DFT results

crystal  functional  remark  result
W_1 on Pt(100)  r2SCAN+rVV10  this method missed its lab check on barriers; a lower site may have been missed; the adatom is metastable, as it's lower once it enters or rearranges the surface; it may sink or react before it hops  minimum activation energy for surface diffusion by hopping 2.381 eV; exchange-mechanism migration barrier of the adatom at the surface 0.078 eV
a single B adatom on Mo(100)  r2SCAN+rVV10  this method missed its lab check on barriers; the slab's magnetism may be an artefact  minimum activation energy for surface diffusion by hopping 1.807 eV
Rh_1 on Ag(111)  DFT-PBEsol  the same calculation in r2SCAN+rVV10 missed its lab check on barriers  minimum activation energy for surface diffusion by hopping 0.050 eV
single titanium adatom on ruthenium (0001) subjected to 3% in-plane biaxial compression  DFT-PBEsol  not checked against measurements  minimum activation energy for surface diffusion by hopping 0.361 eV
single P adatom supported on a MoSe2 monolayer sheet  r2SCAN+rVV10  this method missed its lab check on barriers  minimum activation energy for surface diffusion by hopping 0.490 eV
Ge_1 on Rh(100)  DFT-PBEsol  the same calculation in r2SCAN+rVV10 missed its lab check on barriers  minimum activation energy for surface diffusion by hopping 1.000 eV; exchange-mechanism migration barrier of the adatom at the surface 1.402 eV
a single Ga adatom on Si(100)-(2×1), with one Cl on each dimer atom  rev-vdW-DF2  the same calculation in r2SCAN+rVV10 missed its lab check on barriers  minimum activation energy for surface diffusion by hopping 0.335 eV
single aluminum adatom on copper (100) subjected to 1.5% in-plane biaxial compression  RPBE  not checked against measurements  minimum activation energy for surface diffusion by hopping 0.479 eV; exchange-mechanism migration barrier of the adatom at the surface 0.639 eV